Calculated properties

- OH-terminated α-cristobalite SiO<sub>2</sub>(101) with 4.9 single Si-OH groups per nm², band of the umbrella of CH3 bonded to O (2 modes per cell) at the reacting site after the step O-Hf(OMe)3* + H2O → O-Hf(OH)(OMe)2* + MeOH (earlier: Hf(OMe)4 monomer binds at O-H and loses OMe as MeOH), 1.6 nm² per periodic cell: r2SCAN+rVV10 (remark: not checked against measurements; the product may have lower forms) I<sub>IR</sub> per cell (E ⊥ surface) 0.9 km/mol
- β-Si3N4(0001) with 6.0 NH2 and 6.0 NH per nm², band of the Si-N stretch of NH2 bonded to Si (mixed with the motion of the slab's own bonds; 4 modes per cell) at the reacting site before the step N-H* + SiMe3(NMe2) → N-SiMe2(NMe2)* + CH4, 1.5 nm² cell: rev-vdW-DF2 (remark: not checked against measurements) I<sub>IR</sub> per cell (E ⊥ surface) 77 km/mol